Calculated properties

formula  space group  system  method  calculated bandgap [eV]
intermetallic PtPd2Cu  Cmcm  (001) surface plane, 9.6 Å film  HSE06  0.00
BaIrGa2  P63/mmc  -  HSE06  0.00
Hf6MnAsP  P-6  -  r²SCAN  0.00
intermetallic Fe2Au4Pd3  C2/m  -  HSE06  0.00